First-principles data

single F-for-Ru substitution 2.1 Å under the mixed Al–Ru termination of RuAl(110), F displaced from the lattice site after relaxation by rev-vdW-DF2 → perpendicular height of fluorine measured from the outermost atoms of the clean surface -2.34 Å, Δr(F) relative to the lattice site 0.87 Å, distance between F and the closest Al atom 2.05 Å, distance between F and the closest Ru atom 2.32 Å, QTAIM charge of F -0.95 e, largest host-lattice atomic displacement u$_{max}$ 0.12 Å
F in place of one Si atom in the top plane of the Ru/Si-terminated CsCl-type RuSi(110) surface, F does not stay on-site when relaxed by rev-vdW-DF2 → perpendicular height of fluorine measured from the outermost atoms of the clean surface 1.48 Å, Δr(F) relative to the lattice site 2.36 Å, distance between F and the closest Si atom 1.70 Å, QTAIM charge of F -0.84 e, largest host-lattice atomic displacement u$_{max}$ 0.26 Å
atomic F on the Al-terminated θ-CuAl2(001) surface, least strongly bound atom of the F adlayer (5.5 nm⁻², 4 per cell), lowest-energy site, other adatoms remaining on the surface by rev-vdW-DF2 → perpendicular height of fluorine measured from the outermost atoms of the clean surface 2.10 Å, distance between F and the closest Al atom 1.69 Å, shortest distance from this fluorine atom to another fluorine atom of the layer 2.63 Å, QTAIM charge of F -0.85 e
F in place of one Co atom 1.9 Å below the Co/Si-terminated CoSi2(110) surface, F relaxes off the site by rev-vdW-DF2 (remark: metastable, as the impurity lies over 1 eV lower away from the site) → perpendicular height of fluorine measured from the outermost atoms of the clean surface -2.97 Å, Δr(F) relative to the lattice site 1.05 Å, distance between F and the closest Si atom 1.82 Å, QTAIM charge of F -0.99 e, largest host-lattice atomic displacement u$_{max}$ 0.26 Å
Si-terminated ZrSi$_2$(021) with one Si atom in the surface plane replaced by F, axes c < a < b, F relaxes off the site by rev-vdW-DF2 → perpendicular height of fluorine measured from the outermost atoms of the clean surface 0.34 Å, Δr(F) relative to the lattice site 1.74 Å, distance between F and the closest Zr atom 2.19 Å, QTAIM charge of F -0.77 e, largest host-lattice atomic displacement u$_{max}$ 0.17 Å
F in place of one Si atom 2.8 Å below the Si/Ti-terminated C54-TiSi2(131) surface, axes a < b < c by rev-vdW-DF2 → perpendicular height of fluorine measured from the outermost atoms of the clean surface -2.94 Å, Δr(F) relative to the lattice site 0.46 Å, distance between F and the closest Ti atom 2.16 Å, distance between F and the closest Si atom 2.61 Å, QTAIM charge of F -0.81 e, largest host-lattice atomic displacement u$_{max}$ 0.37 Å
substitutional F on one Si site 4.4 Å below the Si-terminated (112) surface of tetragonal MoSi$_2$ by rev-vdW-DF2 → perpendicular height of fluorine measured from the outermost atoms of the clean surface -4.11 Å, Δr(F) relative to the lattice site 0.51 Å, distance between F and the closest Mo atom 2.15 Å, distance between F and the closest Si atom 2.48 Å, QTAIM charge of F -0.77 e, largest host-lattice atomic displacement u$_{max}$ 0.23 Å
saddle-point configuration for an inward F hop at the (Al,Ni)-terminated NiAl(110) surface, 1.4 fluorine atoms nm⁻², on the path linking the energetically preferred shallow (≤ 2.15 Å) and deeper (2.15–4.3 Å) subsurface positions by rev-vdW-DF2 → perpendicular height of fluorine measured from the outermost atoms of the clean surface -2.01 Å, distance between F and the closest Al atom 1.83 Å, distance between F and the closest Ni atom 1.97 Å, QTAIM charge of F -0.98 e
Si-terminated TaSi$_2$(10-12) with one Ta atom 3.3 Å below the surface replaced by F, F does not stay on-site when relaxed by rev-vdW-DF2 (remark: a host atom moved far off its site; metastable, as the impurity lies lower away from the site) → perpendicular height of fluorine measured from the outermost atoms of the clean surface -2.23 Å, Δr(F) relative to the lattice site 1.38 Å, distance between F and the closest Si atom 1.82 Å, QTAIM charge of F -0.89 e, largest host-lattice atomic displacement u$_{max}$ 1.39 Å
F in place of one N atom in the top plane of the N-terminated ε-TaN(10-11) surface by rev-vdW-DF2 (remark: metastable, as the impurity lies lower away from the site) → perpendicular height of fluorine measured from the outermost atoms of the clean surface 0.22 Å, Δr(F) relative to the lattice site 0.24 Å, distance between F and the closest Ta atom 2.16 Å, QTAIM charge of F -0.78 e, largest host-lattice atomic displacement u$_{max}$ 0.11 Å
F_Sc defect 0.2 Å beneath the Al/Sc-terminated (111) surface of Al$_3$Sc, F does not stay on-site when relaxed by rev-vdW-DF2 → perpendicular height of fluorine measured from the outermost atoms of the clean surface 0.90 Å, Δr(F) relative to the lattice site 2.22 Å, distance between F and the closest Al atom 1.89 Å, QTAIM charge of F -0.98 e, largest host-lattice atomic displacement u$_{max}$ 0.18 Å
Ru(0001) slab with a single F-for-Ru substitution at 2.1 Å depth by rev-vdW-DF2 → perpendicular height of fluorine measured from the outermost atoms of the clean surface -2.76 Å, Δr(F) relative to the lattice site 0.71 Å, distance between F and the closest Ru atom 2.18 Å, QTAIM charge of F -0.66 e, largest host-lattice atomic displacement u$_{max}$ 0.07 Å
F_Si defect 0.3 Å beneath the Ni/Si-terminated (111) surface of NiSi, lattice parameters b < a < c, F moves off the lattice site on relaxation by rev-vdW-DF2 (remark: metastable, as the impurity lies lower away from the site) → perpendicular height of fluorine measured from the outermost atoms of the clean surface 0.59 Å, Δr(F) relative to the lattice site 1.17 Å, distance between F and the closest Ni atom 1.94 Å, QTAIM charge of F -0.67 e, largest host-lattice atomic displacement u$_{max}$ 0.18 Å
F substituting for one Rh atom in the first layer of the Rh(111) surface, F does not stay on-site when relaxed by rev-vdW-DF2 → perpendicular height of fluorine measured from the outermost atoms of the clean surface 1.45 Å, Δr(F) relative to the lattice site 2.24 Å, distance between F and the closest Rh atom 2.11 Å, QTAIM charge of F -0.60 e, largest host-lattice atomic displacement u$_{max}$ 0.05 Å
subsurface interstitial F under the Cu(111) surface, 2.0 F atoms/nm², most stable site 2.15 to 4.3 Å deep by rev-vdW-DF2 → perpendicular height of fluorine measured from the outermost atoms of the clean surface -3.24 Å, distance between F and the closest Cu atom 1.93 Å, QTAIM charge of F -0.73 e
adsorbed F atom on the Mo(110) surface, 1.8 F/nm², most stable site by rev-vdW-DF2 → perpendicular height of fluorine measured from the outermost atoms of the clean surface 1.50 Å, distance between F and the closest Mo atom 2.16 Å, QTAIM charge of F -0.73 e